Calculated properties

At the rev-vdW-DF2 level, YSeO3F(010) [P21/m] (3.5 Å thin film) shows an E_vac − E_VBM of 6.5 eV.
According to GGA-PBEsol, a (10-10)-oriented slab of NiTi6As2 (thickness t ≈ 12 Å (ordered-cell indices), Hf substitution at the outermost Ti sites) has an average nearest-neighbor distance ⟨d_NN⟩ of 2.520 angstrom, a thickness between the outermost atoms of 10.72 angstrom and a nearest-neighbour separation between a substitutional atom and the host film of 2.675 angstrom.